Ru(0001), with a quarter layer of O in hcp hollows (2×2), surface Ru atom (bonded to 9 Ru, and to O of the adsorbate; 1.2 Å below the adsorbate-free surface's top heavy atom; one of 2 alike) beside reacted O3 (split into O (on Ru) and O2 (on Ru)), coverage 0.99 per nm² by r²SCAN+rVV10 (remark: other products may be lower) → shortest Ru–Ru bond length 2.57 angstrom, d_max(Ru–Ru) 2.73 angstrom, d(Ru–O_ads) 1.97 angstrom